formula; theory; remark; thermochemical threshold Eth(0 K) [eV]
gas-phase dissociative ionization e⁻ + RuCp(SiH3)(CO)2 → RuCp(SiH3)(CO)⁺ + CO + 2 e⁻; r²SCAN-D4//ωB97X-D3(BJ); not checked against measurements; 9.40